Simulation summary

When a neutral fluorine vacancy defect (Vac_F) in LiF (space group I4/mmm) (in-plane strain: -1.6% biaxial, plane: (001), cell size: 32 atoms, μ_F at the F-rich limit) is calculated with GGA-PBEsol, the formation enthalpy is 7.07 eV.